{"compound": "bare monoclinic HfO2(001)", "system": "surface Hf atom (bonded to 5 O, and to F of the adsorbate; 0.9 Å below the adsorbate-free surface's top heavy atom) beside intact adsorbed CHF3, coverage 0.95 per nm²", "method": "r2SCAN on r2SCAN+rVV10 geometries", "remark": "the surface is metastable, as it has a lower form; a bond of the surface opens", "Bader charge of Hf (ground state) [e]": 2.59, "Bader charge of Hf (with the core hole, counting its charge) [e]": 2.73}